{"compound": "low-density amorphous structure of InGaZnO4 at 5.24 grams per cubic centimetre", "system": "O atom (neighbours Ga at 1.80 Å (which has 4 O), Zn at 1.91 Å (2 O), In at 2.12 Å (5 O); 3.22 Å from the defect) at an O vacancy (charge 0; the missing O was bonded to 2 In, 1 Ga and 1 Zn; nearest metals Ga at 1.6 Å, Zn at 1.7 Å, In at 2.5 Å, In at 3.2 Å and Ga at 3.8 Å), broadening = 1 eV, energy calibrated to expt. ZnO peak", "method": "r2SCAN with half a core hole", "remark": "such values missed their lab check; a learned potential made the glass", "onset of the O K-edge absorption (where the cross-section reaches 0.25 Mb) [eV]": 531.33, "centroid of the O K-edge absorption (over 528 to 548 eV) [eV]": 539.19, "peak energy of the O K-edge absorption (1st of 2 peaks) [eV]": 534.0, "peak energy of the O K-edge absorption (2nd of 2 peaks) [eV]": 541.1}